Calculated properties

HfO₂ in non-crystalline form, reaction Hf-O + H2 → Hf-H + H-O of one molecule with one Hf-O bond, representative scissile bond of 2.2 Å, attacked Hf center 8-fold coordinated by O, departing O 3-fold by Hf, angled 103° and 144° from that bond by r²SCAN+rVV10 (remark: barely checked against measurements; a learned potential made the glass; other bonds change too; probably about 0.2 eV too low, to judge by coupled cluster on molecules; the search is unsure in glasses with a metal; the attacked bond doesn't fully break; a higher saddle may lie on the way) => transition-state energy relative to the gas-phase molecule and pristine glass 2.63 eV
pre-reaction complex in the gas-phase reaction of HfI₄ with Si(NH₂)₄ to give Hf(NHSi(NH₂)₃)I3 and HI, singlet; second reactant: a molecular model of an amino group; surface modeled: silicon nitride by ωB97M-V//ωB97X-D3(BJ) (remark: not checked against measurements) => relative enthalpy at 298 K (vs. separated reactants) -168.8 kJ/mol
a vacancy of Ta in amorphous Ta50C25N25, mean over sites by r2SCAN meta-GGA (remark: not checked against measurements; a learned potential made the glass; sites were chosen for an easy hop of the host's atom) => ΔE‡ for a neighboring Ta atom hopping into the vacancy 1.35 eV
wet-chemical oxidation of the Ge-Ge bond in a GeH(GeH₃)F-GeH₃ cluster representing germanium by aqueous PAA (peracetic acid), microsolvated by 3 additional H2O, c(etchant) = 1 mol/L, oxidation in multiple steps by ωB97M-V/SMD//B3LYP-D4 (remark: this method missed its lab check) => electronic complexation energy (reactant complex minus separated reactants) -36.1 kJ/mol, electronic energy of the first saddle point (Ge–O bond making with 2 H transfers) relative to the separated-reactant asymptote 7.6 kJ/mol, ΔE_elec of the intermediate (adduct) vs. separated reactants 4.9 kJ/mol, electronic energy of the second transition state relative to the separated reactants (Ge-O forms, Ge-Ge breaks and O-O breaks) 67.6 kJ/mol, electronic energy of the post-reactive complex measured from the reactants at infinite separation -417.7 kJ/mol
threefold-coordinated Ga with a dangling bond, bonded to two As and one O, near the interface of Al₂O₃ on the Ga-terminated GaAs(001) surface, 0.8 Å into the GaAs from interface 1, the upper cation-terminated (001) face of GaAs against Al2O3, total charge +1, reaction: Ga-H → bare Ga + H in a nearby bond by HISS (remark: one path at one site in one model; the bonds that change differ from those named; the products have a lower arrangement; not checked against measurements) => activation energy for the reverse reaction, Ea,r 0.22 eV
TiO₂ (anatase, 16 f.u.) with 1 of the Ti sites occupied by Ca and 1 of the O sites vacant, most favorable arrangement found, cell and ions relaxed, space group Pm, axes referred to ideal anatase, a ≤ b by PBEsol on r²SCAN+rVV10 geometries (remark: not checked against measurements; functionals give different space groups) => mean Ti Born charge Z* parallel to a 6.04 e, mean Born charge of titanium in the b direction 6.32 e, average c-axis Born charge of titanium 5.55 e, mean Ca Born charge Z* parallel to a 2.12 e, mean Born charge of calcium in the b direction 2.98 e, average c-axis Born charge of calcium 2.68 e
C/Ni(111) adlayer system with atomic C, lateral cell area: 0.85 nm² by rev-vdW-DF2 (remark: not checked against measurements) => average formation energy per adsorbate at a coverage of 1.2 nm⁻², relative to gas-phase CH₄ and H₂ 1.47 eV, average formation energy per adsorbate at a coverage of 4.7 nm⁻², relative to gas-phase CH₄ and H₂ 1.48 eV
a-InGaZnO (In:Ga:Zn = 1:1:4), O atom (bonded to 1 In and 3 Zn; 2.84 Å from the defect) at interstitial H (charge -1; as a hydroxyl; nearest metals Ga at 2.5 Å, Zn at 2.6 Å, Zn at 2.6 Å, In at 2.6 Å and Zn at 2.7 Å) by r2SCAN meta-GGA (remark: such values missed their lab check; a learned potential made the glass; it may ionize in a larger cell; metals trap two of the electrons, and in HSE06 such forms are almost never as stable as charge +1) => C_Q (e²qQ/h) of ¹⁷O 0.92 MHz, EFG asymmetry parameter η 0.73
free pair of neutral aluminum and calcium atoms, lowest-energy state found, with respect to the isolated atoms by scalar-relativistic MP2 (remark: not checked against measurements) => two-body interaction energy at 1.1 Å separation 54.95 eV, two-body interaction energy at 1.2 Å separation 37.40 eV, two-body interaction energy at 1.3 Å separation 25.45 eV, two-body interaction energy at 1.4 Å separation 18.02 eV, two-body interaction energy at 1.5 Å separation 13.16 eV, two-body interaction energy at 1.6 Å separation 9.899 eV
gaseous tBuSH, name: tert-butanethiol by CCSD(T)//ωB97X-D3(BJ) => ionisation energy (vertical) 9.10 eV, IP_ad 8.98 eV
amorphous Si3N4 with 4.3 NH2 and 4.3 NH per nm², bis(ethylcyclopentadienyl)ruthenium adsorbed on a full inhibitor layer of hexafluoroacetylacetone (enol) (bound by Hhfac + NH2* → C5HO2F6* + NH3; 1.7 per nm²), less one molecule per cell,, 1.16 nm² cell, gas at 10 Pa by transition-state theory on rev-vdW-DF2//r²SCAN+rVV10 (remark: not checked against measurements; one patch of a glass that a learned potential made; the slab has a lower form; with estimated vibrations) => log₁₀ of the equilibrium fractional surface coverage of the undissociated molecule at 250 °C, reactions excluded -4.8
gaseous SiH3(iBu), name: isobutylsilane by binary-encounter-Bethe (BEB) theory on Hartree-Fock orbitals with an ωB97M-V threshold (remark: not checked against measurements) => 100 eV total electron ionisation (EI) cross-section 14.3 Å², 200 eV total electron ionisation (EI) cross-section 11.1 Å², 500 eV total electron ionisation (EI) cross-section 6.40 Å², 1000 eV total electron ionisation (EI) cross-section 3.85 Å²
Ti_5 on monolayer h-BN, most stable configuration found, no reaction with the surface by DFT (PBEsol) (remark: the same calculation in r2SCAN+rVV10 missed its lab check) => binding energy per atom relative to isolated adatoms (positive = bound) 2.46 eV, detachment energy of one atom to an isolated adatom 3.17 eV, formation energy per metal atom (reference: bulk metal) 2.24 eV, Eb = (E_slab + n E_atom − E_cluster/slab)/n 3.59 eV, energy cost of dividing into two surface-bound clusters with 3 and 2 atoms 3.55 eV
amorphous In-Ga-Zn oxide (In:Ga:Zn = 1:4:1), Ga atom (bonded to 5 O at 1.91 to 2.12 Å), defect-free, quenched sample 2 by r2SCAN meta-GGA (remark: such values missed their lab check; a learned potential made the glass) => gallium-71 quadrupolar coupling C_Q 8.1 MHz, EFG asymmetry parameter η 0.37
amorphous Al₂O₃ with 7.2 OH/nm², reaction [C4H7O2]* + MoO2Cl2 → Cl* + [C4H7O2]MoO2Cl* at a full inhibitor layer of butanoic acid (bound by nPrCOOH + OH* → C4H7O2* + H2O; 4.5 per nm²), slab cell with a surface area of 1.11 nm² by rev-vdW-DF2//r²SCAN+rVV10 (remark: not checked against measurements; an unconfirmed saddle; one patch of a glass that a learned potential made; the slab has a lower form) => transition-state level, with the zero of energy at the separated reactants 0.94 eV, activation barrier from the adsorbed state 1.34 eV
bare Cu(111), reaction AlH3(NMe3) → AlH3* + NMe3* (AlH3(NMe3) = trihydrido(trimethylamine)aluminium), 0.88 nm² cell, gas at 10 Pa by transition-state theory on rev-vdW-DF2//r²SCAN+rVV10 (remark: this method missed its lab check on sticking probabilities; the product can fall back, so it assumes a further step that takes 1 s; the saddle may be that of another motion; with estimated vibrations) => base-10 logarithm of the per-site net rate in s⁻¹ at 150 °C, assuming no competing reactions -3.3, base-10 logarithm of the per-site net rate in s⁻¹ at 250 °C, assuming no competing reactions -2.8, base-10 logarithm of the per-site net rate in s⁻¹ at 350 °C, assuming no competing reactions -3.7, base-10 logarithm of the per-site net rate in s⁻¹ at 450 °C, assuming no competing reactions -4.9